Computed values

Compound, Space group, Case, Method, DOS within ~0.4 eV of EF [states/eV per atom]
TiRuSi, Pnma, "germanium substitutional on silicon (Ge_Si), substitution level 1/8", r²SCAN+rVV10, 0.443